First-principles data

We ran PW91 on Li4AsH (space group I41/a) (-2.25% uniaxial strain along [001]) and found that its harmonic mean of the directional hole effective masses is 1.025 m_e.
When AlGaInP3 (space group No. 156) is calculated with GGA-PBEsol, the electron band mass is 0.13 m_e.